When Ag at the fcc Cu Σ9 (114)[11̄0] symmetric tilt GB (area per solute atom of 1.08 nm²) is calculated with DFT (r2SCAN) (remark: only its sign was checked against measurements), the ΔW_sep per solute atom (Rice-Wang), as-cleaved solute site, negative for embrittlement is -0.15 eV and the areal change in separation energy caused by the solute, with no solute rearrangement to other sites on the fracture surface is -0.02 J m⁻².